{"formula": "ordered Mg0.5Zn0.5O", "sg": "P2/m", "case": "O-site N (next to 4 Mg and 2 Zn), 1 of 16 replaced", "xc": "DFT (r2SCAN)", "total magnetization of the cell [μB]": 1, "largest atomic spin magnetic moment [μB]": 0.480}
{"formula": "Zr2IrZn", "sg": "P21/m", "case": "(010) surface plane, 8.6 Å thick film", "xc": "DFT (PBEsol)", "density of electronic states g(E) within roughly 0.2 eV on either side of the Fermi level [states/eV per atom]": 0.715}
{"formula": "MgCd2Te2Se", "sg": "P1", "xc": "PET-OMat-S (machine-learned potential)", "incompressibility [GPa]": 37}
{"formula": "Ti5Co3Al2", "sg": "P4/mmm", "case": "(110) surface plane, 8.1 Å thick film", "xc": "EAM (force field)", "surface energy [J/m²]": 1.45}
{"formula": "Pt4NiAu", "sg": "P4/mmm", "case": "(101) surface plane, 10.7 Å thick film", "xc": "DFT (r2SCAN)", "surface energy [J/m²]": 1.73}
{"formula": "MoZn3", "sg": "Pm-3m", "case": "(111) surface plane, 4.4 Å thick film", "xc": "rev-vdW-DF2", "remark": "doubtful", "density of electronic states g(E) within roughly 0.2 eV on either side of the Fermi level [states/eV per atom]": 1.142}
{"formula": "MgHf3Pd4", "sg": "P4/mmm", "xc": "r2SCAN+rVV10", "density of electronic states g(E) within roughly 0.4 eV on either side of the Fermi level [states/eV per atom]": 0.742}
{"formula": "Ca2LaCu4Si4", "sg": "C2/m", "case": "Cu-site Ag (3-fold site), 1 of 12 replaced", "xc": "MS-PBEl", "density of electronic states g(E) within roughly 0.4 eV on either side of the Fermi level [states/eV per atom]": 0.427}
{"formula": "BaSnO3", "sg": "P4/mmm", "case": "neutral O vacancy (site 2 of 2), under -3% of biaxial strain in the (001) plane, 30-atom cell, from the pure elements", "xc": "AM05", "defect formation enthalpy ΔH_f [eV]": 3.85}
{"formula": "CoAuIn", "sg": "P3m1", "xc": "vdW-DF-cx", "magnetic moment [Bohr magnetons per atom]": 0.29}
{"formula": "Ir2AuSi2", "sg": "I4/mmm", "xc": "hybrid DFT (HSE06)", "density of electronic states g(E) within roughly 0.4 eV on either side of the Fermi level [states/eV per atom]": 0.149}
{"formula": "PdTl2F6", "sg": "P-3m1", "case": "(10-10) surface plane, 10.2 Å thick film", "xc": "r2SCAN+SOC", "E_vac − E_VBM [eV]": 7.06}
{"formula": "Y6SnP2S3", "sg": "P-1", "case": "neutral H at an interstitial site, 36-atom host supercell, chemical potentials taken from the elemental phases", "xc": "DFT (PBEsol)", "defect formation enthalpy ΔH_f [eV]": 0.27}
{"formula": "In2Ga2AlP4Sb", "sg": "Pm", "xc": "DFT (r2SCAN)", "heat of formation [eV per atom]": -0.38}
{"formula": "Y3Ru2Au", "sg": "P4/mmm", "case": "(110) surface plane, 12.0 Å thick film", "xc": "rev-vdW-DF2", "remark": "doubtful", "density of electronic states g(E) within roughly 0.2 eV on either side of the Fermi level [states/eV per atom]": 0.699}
{"formula": "SrIrZnSn", "sg": "R3m", "xc": "optB86b-vdW", "density of electronic states g(E) within roughly 0.2 eV on either side of the Fermi level [states/eV per atom]": 0.321, "⟨v_F⟩ [10⁵ m/s]": 5.590}
{"formula": "seligmannite CuPbAsS3", "case": "neutral H at an interstitial site, 24-atom host supercell, chemical potentials taken from the elemental phases", "xc": "DFT (r2SCAN)", "defect formation enthalpy ΔH_f [eV]": 0.84}
{"formula": "Sr2Au3Ga4Bi", "sg": "C222", "case": "Au-site Cd (5-fold site), 1 of 9 replaced", "xc": "DFT (PBEsol)", "substitutional energy [eV]": 1.03}
{"formula": "NbAu4", "sg": "I4/mmm", "case": "(101) surface plane, 8.6 Å thick film", "xc": "hybrid DFT (HSE06)", "remark": "doubtful: it includes the strain energy of another functional's geometry", "surface energy [J/m²]": 1.42}
{"formula": "Hf2InC", "sg": "R3m", "case": "(11-20) surface plane, 8.2 Å thick film", "xc": "r2SCAN+SOC", "remark": "doubtful: it includes the strain energy of another functional's geometry", "surface energy [J/m²]": 2.28}
{"formula": "In3GaAl4Sb3As5", "sg": "Pm", "xc": "DFT (r2SCAN)", "volume [Å^3/atom]": 27.3}
{"formula": "NbRu2Al", "sg": "P4/mmm", "case": "(110) surface plane, 4.4 Å thick film", "xc": "DFT (r2SCAN)", "surface energy [J/m²]": 2.41}
{"formula": "Hf2ZrW3C6", "sg": "C2/m", "case": "neutral Zr-on-Hf antisite, 24-atom host supercell, chemical potentials taken from the elemental phases", "xc": "PET-OMat-S (machine-learned potential)", "defect formation enthalpy ΔH_f [eV]": 0.05}
{"formula": "Zr6CuGa2", "sg": "P31m", "case": "Ga-site Sn, 1 of 12 replaced", "xc": "optB86b-vdW", "remark": "doubtful: it includes the strain energy of another functional's geometry", "substitutional energy [eV]": -0.15}
{"formula": "TiCu2Al", "sg": "P4mm", "xc": "r2SCAN+SOC", "density of electronic states g(E) within roughly 0.4 eV on either side of the Fermi level [states/eV per atom]": 0.426}
{"formula": "GeSi4C4Sn", "sg": "Cm", "case": "neutral C vacancy (4-fold site), 30-atom cell, from the pure elements", "xc": "r2SCAN+D3(BJ)", "defect formation enthalpy ΔH_f [eV]": 3.87}
{"formula": "TaN", "sg": "I41md", "case": "(110) surface plane, 5.1 Å thick film", "xc": "MS0", "E_vac − E_VBM [eV]": 3.22}
{"formula": "Ca2Ta2NiPd11", "sg": "I4/mmm", "xc": "DFT (r2SCAN)", "mass per unit volume [g/cm3]": 10.90, "average distance from each atom to its closest neighbor [angstrom]": 2.759, "unit cell dimension a [angstrom]": 5.652, "length of lattice vector c [angstrom]": 15.93, "average distance between Pd and its 12 nearest neighbours [angstrom]": 2.819, "average distance between Ni and its 12 nearest neighbours [angstrom]": 2.874}
{"formula": "Pt2Cu", "sg": "P3m1", "case": "neutral Pt vacancy (site 1 of 4), 36-atom cell, Pt-rich", "xc": "PET-MAD-S 1.6 (machine-learned potential)", "defect formation enthalpy ΔH_f [eV]": 1.55}
{"formula": "CuAuAl2Se4", "sg": "I-4", "xc": "hybrid DFT (HSE06)", "volume [Å^3/atom]": 23.0}
{"formula": "MgLaSi2", "sg": "I41/amd", "case": "neutral Mg vacancy, 32-site supercell", "xc": "hybrid DFT (HSE06)", "density of electronic states g(E) within roughly 0.4 eV on either side of the Fermi level [states/eV per atom]": 0.241}
{"formula": "HfTi2CrC4", "sg": "C2/m", "xc": "SevenNet-l3i5 (machine-learned potential)", "min. optical phonon freq. at Γ (imag. as negative) [cm^-1]": 135.6}